Simulation summary

| Formula | System | Functional | Remark | La 5d share of the orbital emptied by vertical ionization [%] |
|---|---|---|---|---|
| gaseous La(SH) | name: (sulfanyl)lanthanum | ωB97M-V//ωB97X-D3(BJ) | spin-contaminated; not a one-electron transition, so may not be a spectrum's first strong band | 20 |